Q: What does HISS give for CrNi2Ga (P4/mmm)?
A: The density of states N(E) averaged over approximately EF ± 0.2 eV is 0.311 states/eV per atom, the spin polarisation in the vicinity of the Fermi level is 13.71 % and the max. atomic spin moment ms is 3.627 μ_B.

Task: estimate the r2SCAN result for ordered EuS0.5Te0.5 (P4/mmm, #123) ([100] axis strained uniaxially by +2%).
Answer: average volume per atom 30.7 Å^3/atom

Task: estimate the PBEsol result for ordered BeSnP1.5As0.5 (C2, #5).
Answer: E_f -0.21 eV atom⁻¹

Task: estimate the MACE-MPA-0 (machine-learned potential) result for InCoS2 (R-3m, #166).
Answer: elastic stiffness c44 7.84 GPa, νH 0.357, speed of sound (longitudinal, polycrystalline) 3.541 km/s, polycrystalline shear wave velocity 1.672 km/s and θD from elastic constants 208.7 K

Task: estimate the PBEsol result for Hf3Ge2SiN8 (R3m).
Answer: average volume per atom 11.3 Å^3/atom

Q: What does PBEsol give for LaNd2SnO (P4/mmm)?
A: The average volume per atom is 23.6 Å^3/atom.

Task: estimate the r2SCAN result for TiW2CrN4 (P3m1, #156) (P3m1 configuration, 4% heteroatomic pairs).
Answer: density 10.95 g/cc, nearest-neighbor distance averaged over all atoms 2.114 Å, lattice parameter a 2.870 Å and unit-cell parameter c 22.27 Å

Q: What does PBEsol give for Ca2RuAuO6 (R3, #146)?
A: The net spin moment is 0.10 μB per atom.

Q: What does PBEsol give for BaNpO3 (Pm-3m, #221) (remark: doubtful)?
A: The density of states N(E) averaged over approximately EF ± 0.2 eV is 0.996 states/eV per atom, the spin polarisation in the vicinity of the Fermi level is 100 % and the max. atomic spin moment ms is 2.478 μ_B.

Task: estimate the r2SCAN+D4 result for Al7PAs2Sb4 (R3m) (at 4 GPa).
Answer: average electron effective mass 0.35 mₑ

Q: What does rMS-RPBEl give for C5H5NO3S (P21/c, #14) (pressurized to 6 GPa)?
A: The average electron effective mass is 1.67 mₑ.

Task: estimate the MS-PBEl result for In3Se2S (P3m1, #156) (pressurized to 6 GPa).
Answer: theoretical lowest direct band-gap energy E_dir 1.032 eV

Task: estimate the WC result for LiMnC2O6 (R-3, #148).
Answer: density of states N(E) averaged over approximately EF ± 0.2 eV 0.533 states/eV per atom, spin polarisation in the vicinity of the Fermi level 100 % and max. atomic spin moment ms 3.616 μ_B

Q: What does HSE06 give for Sc2CoSiGe (C2/m, #12)?
A: The E_f is -0.79 eV atom⁻¹.

Task: estimate the r2SCAN result for Au6NiBi (P4/mmm, #123).
Answer: density of states N(E) averaged over approximately EF ± 0.2 eV 0.378 states/eV per atom, VRH shear modulus G 6.11 GPa, VRH Young's modulus 18.05 GPa, elastic stiffness c11 135.5 GPa, elastic stiffness c12 123.2 GPa and elastic stiffness c13 121.5 GPa

Q: What does LDA give for SrAgCl6 (R-3m, #166) (remark: doubtful: it relaxed to a cell whose proportions differ from the given one's by over 8%; without LO-TO splitting)?
A: The highest-frequency Γ mode without LO–TO splitting is 305 cm-1.

Q: What does r2SCANh give for Hf2SnS4Se2 (P3m1, #156)?
A: The theoretical lowest direct band-gap energy E_dir is 2.200 eV and the median optical excitation energy is 5.817 eV.

Q: What does QSGW give for NaP3O8 (C2/m) (-3% uniaxial strain along [001], other dimensions held)?
A: The theoretical lowest direct band-gap energy E_dir is 9.778 eV.

Task: estimate the rev-vdW-DF2 result for BaSrSbI (R3m, #160).
Answer: bulk modulus B0 24 GPa

Task: estimate the SOGGA result for Zr2PdMn3Al2 (P3m1, #156).
Answer: E_f -0.18 eV atom⁻¹

Q: What does r2SCAN give for Hf2PtNiSi4 (Pm)?
A: The average volume per atom is 14.7 Å^3/atom.

Task: estimate the GW (G0W0@PBEsol) result for Ga3AlPAs3 (P3m1) (-1% biaxial strain in the (10-10) plane).
Answer: theoretical lowest direct band-gap energy E_dir 1.507 eV

Task: estimate the BEEF-vdW result for MnFe2Si3 (Cmmm).
Answer: net spin moment 0.73 μB per atom

Q: What does PBEsol give for RbEuSe2 (R-3m, #166)?
A: The density of states N(E) averaged over approximately EF ± 0.2 eV is 1.081 states/eV per atom, the Fermi-surface average of vF is 1.371 10⁵ m/s, the spin polarisation in the vicinity of the Fermi level is 98.77 % and the max. atomic spin moment ms is 6.266 μ_B.